Simulation summary

HSE06 hybrid DFT gives an O vacancy with added 2 H near the interface of Hf0.5Zr0.5O2/SiO2 on Si(001) (interface 2, first SiO2/Hf0.5Zr0.5O2 contact, 0.1 Å inside a-Hf0.5Zr0.5O2) (remark: one site in one model; its depth differs with its charge) an integrated spin density in charge state +1 of 1 μB and a Hirshfeld spin moment of the Si atom carrying the most spin, charge state +1 of 0.46 μB.